Calculated properties

* SiPtO4 (space group I41md, #109): r2SCAN meta-GGA lowest ω_opt(Γ) (< 0 if imaginary) 123.6 cm^-1
* SbTe5 (space group P2/m), +1% biaxial strain in the (001) plane: optB86b-vdW DOS within ~0.2 eV of E_F 0.485 states/eV per atom